Simulation summary

When an In-vacancy complex in Ge (at the measured lattice, charge -1, atom: In with 6 Ge at 2.83 to 2.88 Å, part of the defect) is calculated with r²SCAN (remark: the ground state's spin is unsure), the QTAIM atomic charge of In in the ground state is 0.55 e.
We ran r2SCAN ΔSCF on r2SCAN+rVV10 geometries on an O atom (bonded to H and O) of intact adsorbed H2O2 on clean (110) surface of In0.5Ga0.5As (adsorbate coverage of 0.69 per nm²) (remark: not checked against measurements; the alloy is an ordered stand-in; at best metastable, as a reacted form is lower) and found that its O 1s CLS, initial-state component, relative to O bonded to H and O in H2O2(g) is 0.69 eV.
When a C atom (in C16H40N4Ta, which has no bond to the surface; bonded to N and 3 C) of reacted Ta(NtBu)(NEt2)3 (turned into C16H40N4Ta (with H from the slab, with no bond to the surface)) on Ru(0001) surface with a monolayer of hydrogen adsorbed at fcc hollow sites (adsorbate coverage of 0.63 per nm²) is calculated with r2SCAN on r2SCAN+rVV10 geometries (remark: other products may be lower), the atoms-in-molecules (AIM) charge on C in the ground state is 0.47 e.
When a surface Ti atom (bonded to 6 O; 1.5 Å below the adsorbate-free surface's top heavy atom) beside intact adsorbed MoO2Cl2 on hydroxylated anatase TiO2(001), with 4.7 terminal OH per nm² (coverage 0.78 per nm²) is calculated with PBEsol ΔSCF on r2SCAN+rVV10 geometries (remark: its lab check passed, but had no case like this; the real surface's full reconstruction is left out; less sure for a transition metal in a compound), the Ti 2p3/2 relative binding energy (substrate line set to zero) is -0.13 eV.
We ran BEEF-vdW on rev-vdW-DF2 geometries on an ordered monolayer of the silanetriol C8H20O3Si (O-H* + R-Si(OH)3 → O-Si(OH)2R* + H2O, R = octyl) on hydroxylated monoclinic ZrO2(-111), with 4.5 bridging OH per nm² (2.25 molecules per nm², 1 per cell) (remark: not checked against measurements; the silanes aren't cross-linked; protons moved, so the layer isn't quite the equation's product; includes a rearrangement of the surface) and found that its monolayer formation energy per molecule from the uncoated substrate and the vapor (negative values favorable) is -1.61 eV.
When B on Ga's site next to interstitial Be in wurtzite GaN [P63mc] (charge +2, Cs symmetry, local vibrational mode: the 3rd highest of 13) is calculated with r²SCAN, the harmonic frequency is 827 1/cm and the harmonic vibrational frequency with the defect's ¹¹B replaced by ¹⁰B is 849 1/cm.
We ran HSE on B on Si's site with added H near the interface of nitrided SiO2 on 4H-SiC(11-20) (interface 1, depth 1.9 Å on the 4H-SiC side) (remark: one site in one model; this method missed its lab check) and found that its isotropic part of the C-13 hyperfine tensor on the atom with the most spin, charge state +1 is 90.9 MHz.
When Ti incorporated on the Hf sublattice adjacent to a vacancy on the Si sublattice in HfSiO4 [#141] (charge -1, spin 1/2, about C2v symmetry, nucleus: Hf with 8 O at 2.10 to 2.26 Å, 4.78 Å from the atom with the most spin, mean of 2 alike) is calculated with PBEsol on HSE06 geometries (remark: the isotropic part lacks core polarization), the isotropic hyperfine coupling constant of ¹⁷⁷Hf is -0.65 MHz and the ¹⁷⁷Hf anisotropic hyperfine parameter b (A∥ = a + 2b) is -0.02 MHz.
When the product complex of the gas-phase abstraction TaH3Cp2 + Br → TaH2Cp2 + HBr (multiplicity = 2) is calculated with ωB97M-V//ωB97X-D3(BJ) (remark: not checked against measurements; strong spin-orbit coupling is left out), the H(298 K) − ΣH(free reactants, 298 K) is -130.2 kJ mol⁻¹.
When the surface reaction of adsorbed Si2H6 with adsorbed Cl, giving adsorbed SiH3SiH2 and HCl, on the mixed Ni/Si-terminated (010) face of NiSi with axes ordered b < a < c is calculated with optB88-vdW//rev-vdW-DF2 (remark: not checked against measurements; an adsorbate has partly split), the reaction energy at infinite separation of the adsorbed species is 1.02 eV.
When B_C at the C core of the 90° Shockley partial dislocation in SiC [#216] (Burgers vector 1/6⟨112⟩, line along ⟨110⟩, glide plane (111), core structure: glide set, with the double-period reconstruction, one defect per 12.3 Å of line) is calculated with HSE06 on r2SCAN geometries (remark: not checked against measurements), the thermodynamically stable defect charge state at the core, midgap Fermi level is 0.00 e, the lowest-formation-energy charge state in the bulk crystal, E_F at midgap is -1 e, the Fermi level above the bulk VBM at which the defect at the core changes between charge states +1 and 0 is 1.07 eV, the Fermi level above the bulk VBM at which the defect at the core changes between charge states 0 and -1 is 1.33 eV, the ε(+1/0) − E_VBM in the bulk is 0.13 eV and the ε(0/-1) − E_VBM in the bulk is 0.67 eV.
When Sc-doped polar orthorhombic HfO2 (Pca2₁) with Sc on 6.25% of cation sites and charge-compensating vacancies on 1.56% of O sites (biaxially strained (0%) (001) film, single Hf30Sc2O63 SQS, coherent polarization reversal, O-crossing path through Pbcm (cation planes traversed)) is calculated with LDA (remark: the same calculation in r2SCAN+rVV10 missed its lab check; real films switch at far lower fields), the intrinsic coercive field from the maximum slope of the switching path, forward is 19.8 MV/cm and the intrinsic E_c from the steepest slope of the path (backward) is 19.8 MV/cm.